Computed values

Calculations on KBS2O8 (#1) with r²SCAN yield a density ρ of 2.63 g/cm³.
Calculations on cubic double perovskite Ba2YBiO6 with r²SCAN+rVV10 yield a density ρ of 7.04 g/cm³, an energy relative to competing phases of 7 meV atom⁻¹ and a cohesive energy of 5.59 eV atom⁻¹.
Calculations on CaPd2Al3 (P6/mmm) with r²SCAN yield a density ρ of 5.17 g/cm³, an energy relative to competing phases of -31 meV atom⁻¹, a cohesive energy of 4.32 eV atom⁻¹ and a total DOS at the Fermi energy of 0.34 per eV per atom.
Calculations on manganese cobalt platinum nitride (MnCo2PtN) (#123) with r²SCAN yield a density ρ of 11.17 g/cm³, an energy relative to competing phases of 40 meV atom⁻¹, a cohesive energy of 4.91 eV atom⁻¹ and a total DOS at the Fermi energy of 0.52 per eV per atom.
Calculations on indium protactinium fluoride (InPaF6) (#174) with r²SCAN yield a density ρ of 5.09 g/cm³, an energy relative to competing phases of 90 meV atom⁻¹ and a cohesive energy of 5.21 eV atom⁻¹.
Calculations on Cs2WS4 (cesium tetrathiotungstate) (#31) with r²SCAN+rVV10 yield a density ρ of 4.06 g/cm³, an energy relative to competing phases of 37 meV atom⁻¹ and a cohesive energy of 4.36 eV atom⁻¹.
With PBE, we obtain for lead gold fluoride (PbAuF8) (#12) a density ρ of 5.33 g/cm³, an energy relative to competing phases of 43 meV atom⁻¹ and a cohesive energy of 2.85 eV atom⁻¹.
With r²SCAN, we obtain for lithium yttrium scandium oxide (Li2YScO4) (#119) a density ρ of 3.83 g/cm³ and an energy relative to competing phases of 24 meV atom⁻¹.
Calculations on CrVO4 (P-421m) with PBE+U yield a density ρ of 4.58 g/cm³.
With r²SCAN, we obtain for BiIrSe (P213) (no spin) a density ρ of 12.49 g/cm³ and a cohesive energy of 4.30 eV atom⁻¹. Experiment gives BiIrSe (pyrite type, P213) a density of 12.82 g/cm³ (298 K, ordered, X-ray density).
With r²SCAN, we obtain for titanium chromium arsenide (TiCrAs) (#62) a density ρ of 6.47 g/cm³, an energy relative to competing phases of 48 meV atom⁻¹, a cohesive energy of 4.34 eV atom⁻¹ and a total DOS at the Fermi energy of 0.24 per eV per atom.
With r²SCAN, we obtain for aluminum tantalum oxide (Al2Ta6O11) (#164) a density ρ of 9.86 g/cm³, an energy relative to competing phases of -10 meV atom⁻¹ and a cohesive energy of 7.26 eV atom⁻¹.